DFT results

A (001) slab of monoclinic SrZnTi2O6 (strontium zinc titanium oxide) (space group C2/c) (half a plane of O termination above half a plane of O, Ti, O, SrZn, O, Ti, 2 O, 2 O and Ti, from the bulk band edges) was studied in hybrid DFT (HSE06), where its electron affinity χ equals 2.18 eV.
A (10-11) slab of rhombohedral CsMgH3 (cesium magnesium hydride) (space group R-3m) (CsH termination above Cs, from the bulk band edges) was studied in hybrid DFT (HSE06), where its electron affinity χ equals 0.16 eV.
Within hybrid DFT (HSE06), a (101) slab of tetragonal ZnIn2SnAs4 (zinc indium tin arsenide) (space group I-42m) (half a plane of Zn termination above As, from the bulk band edges) is found to have an electron affinity χ of 4.58 eV.
Within hybrid DFT (HSE06), monoclinic CaGe(PO4)2 (101) (space group C2/m) (2 O termination above 2 O and P, from the bulk band edges) is found to have an electron affinity χ of 2.50 eV.
monoclinic CuAlTeSe (010) (space group Cc) (Cu termination above AlTeSe, from the bulk band edges) was studied in DFT (r2SCAN), where its electron affinity χ equals 3.70 eV.
triclinic C24H28B2CaN16O2 (011) (space group P-1) (H (out of C2H2N) termination above CHN (out of C3H3N), half a plane of C2N2, C2H2 (out of C3H3N), H, H, C2H2, C2HN (out of C2H2N) and N, from the bulk band edges) was studied in hybrid DFT (HSE06), where its electron affinity χ equals 1.56 eV.
Within DFT (r2SCAN), alpha-BaZr(PO4)2 (101) (space group C2/m) (O termination above O and 2 O, from the bulk band edges) is found to have an electron affinity χ of 2.78 eV.
Within DFT (r2SCAN), hexagonal BaGa(BO3)F2 (10-12) (space group P63/m) (F (out of OF) termination above O (out of OF) and F, from the bulk band edges) is found to have an electron affinity χ of 2.07 eV.